HfTa3Rh4 (Cm, monoclinic) / DFT (PBEsol) / lattice parameter along the a axis 5.738 Å / lattice parameter b 9.096 Å / c-axis lattice parameter 5.361 Å / calculated density 14.79 g/cm³ / mean NN distance 2.624 Å / cell angle beta (conventional cell) 114.6 deg